Calculated properties

1. hydrogenated amorphous silicon nitride (SiN:H) with 20% H (modelled as Si44N62H26), reaction Si-N + CH3OH → Si-OCH3 + H-N of one molecule with one Si-N bond, lowest found in a search over such bonds: r2SCAN on r2SCAN+rVV10 geometries (remark: the same calculation in r2SCAN+rVV10 missed its lab check on reaction energies; the glass is a bond-switching model; includes a lasting rearrangement of the glass) ΔEr with respect to the isolated gas molecule and the empty glass host (exothermic if < 0) -0.87 eV
2. diamond-cubic Ge in Fd-3m, vacancy of Ge next to a vacancy of Ge, at the measured lattice, charge -3, spin 1/2, about C1 symmetry, nucleus: Ge with 3 Ge at 2.49 to 2.53 Å, 4.29 Å from the atom with the most spin: HSE06 (remark: probably depends on the cell's size; sensitive to the k-mesh; rough, as it's sensitive to the k-mesh; the isotropic part lacks core polarization) smallest-magnitude principal value of the ⁷³Ge hyperfine tensor 60.9 MHz, intermediate-magnitude principal value of the ⁷³Ge hyperfine tensor 61.7 MHz, largest-magnitude principal value of the ⁷³Ge hyperfine tensor 68.9 MHz
3. dried amorphous SiO2, with strained, exposed Si and 1.4 free OH per nm², C atom (in C9H24N3Zr; bonded to 2 H, N and C; C-N 1.45 Å, C-C 1.53 Å; one of 2 alike) of reacted Zr(NEtMe)4 (split into C9H24N3Zr (on O and Si) and C3H8N (on Si)), coverage 0.69 per nm²: PBEsol ΔSCF on r2SCAN+rVV10 geometries (remark: not checked against measurements; one small patch, and a learned potential made the glass; the surface is metastable, as it has a lower form; other products may be lower) core-level C 1s binding-energy shift (relative to C bonded to 2 H, N and C in gaseous Zr(NEtMe)4) 0.37 eV
4. the reaction RuCl2(CO)3* + AlCl2* → RuCl(CO)3* + AlCl3* on Al-terminated RuAl(100): harmonic transition-state theory on RPBE//rev-vdW-DF2 (remark: no saddle, as the path falls straight to the products) log10(kf/s⁻¹) at 200 °C, per site at unit coverages 9.6, log10(kf/s⁻¹) at 300 °C, per site at unit coverages 10.1, log10(kf/s⁻¹) at 400 °C, per site at unit coverages 10.4, log10 of the site-normalized backward rate constant in s⁻¹ at unit coverages, 300 °C 3.7
5. a-HfO2 (6.7 OH/nm²), reaction O-H* + Hf(NMe2)4 → O-Hf(NMe2)3* + HNMe2 (Hf(NMe2)4 = tetrakis(dimethylamido)hafnium) at a full inhibitor layer of hexanethiol (bound by HexSH + OH* → C6H13S* + H2O; 4.2 per nm²), less one molecule per cell,, 1.19 nm² surface unit cell, gas-phase pressure of 10 Pa: transition-state theory on HSE06-D3(BJ)//r2SCAN+rVV10 (remark: not checked against measurements; an unconfirmed saddle; one patch of a glass that a learned potential made; with estimated vibrations) log10 of the first-order rate constant for reaction of the adsorbed species, in s⁻¹, at 250 °C -1.7
6. diamond cubic Si in Fd-3m, interstitial Zr, net spin 2 μB at charge +2 and 3 μB at charge +1: HISS (remark: the spin is unsure; such values missed their lab check) vertical emission energy for radiative electron capture at charge state +2 0.88 eV, vertical defect-to-conduction-band transition energy, initial charge +1 1.05 eV, classical (Franck-Condon) emission energy for radiative hole capture at charge +1 0.37 eV, E_opt (vertical), hole photoionization to the valence band from charge +2 0.53 eV
7. atomic F adsorbed on AlN(0001) where three quarters of the top Al atoms bear NH2 and one quarter bear NH3, coverage of 1.00 nm⁻²: ωB97M-V//r2SCAN+rVV10 (remark: not checked against measurements; the slab has an unscreened polarization field) energy of adsorption, negative when adsorption is favorable -1.85 eV, adsorption energy with respect to 1/2 F2(g) -1.03 eV
8. AsF5 in solid form, molecular crystal, space group P63/mmc, Z = 2 in the primitive cell: r2SCAN-D4//rev-vdW-DF2 (remark: the same calculation in rev-vdW-DF2 missed its lab check on differences between like compounds) magnitude of the static lattice energy (vibrations neglected) 40.6 kJ mol⁻¹, Δ_subH at 298 K 35.6 kJ mol⁻¹, D4 dispersion correction to the static sublimation energy 18.6 kJ mol⁻¹